Calculated properties

r2SCAN+rVV10 run on Al3In3Ga2P6As2 (space group P1) finished: average electron effective mass = 0.20 mₑ
PBEsol run on Al8P3As2Sb3 (space group Pm) finished: average electron effective mass = 0.29 mₑ
PBE+D3(BJ) run on SnGeSeS3 (space group #6) finished: average electron effective mass = 0.47 mₑ
rev-vdW-DF2 run on ε-MoO3 finished: average electron effective mass = 0.99 mₑ
PBEsol run on Al2In3ScN6 (space group #8) finished: average electron effective mass = 0.20 mₑ
PBE+D3(BJ) run on CdMg3H2F6 (space group #12) finished: average electron effective mass = 1.46 mₑ
PBE run on HfCd2GeO6 (space group #146) finished: average electron effective mass = 0.27 mₑ
PBE run on Na3OCl (space group Pm-3m) finished: average electron effective mass = 0.36 mₑ
GLLB-SC run on Zn2Hg2CdMg3Te8 (space group #5) finished: average electron effective mass = 0.12 mₑ
LDA run on Sn3GeSe8 (space group #164), sheet, 1-layer finished: average electron effective mass = 0.34 mₑ
r2SCAN+rVV10 run on MgSn2GeO4 (space group Pm), sheet, 1 layer finished: average electron effective mass = 1.49 mₑ
PBEsol run on Zr3HfSi2N8 (space group #6) finished: average electron effective mass = 0.51 mₑ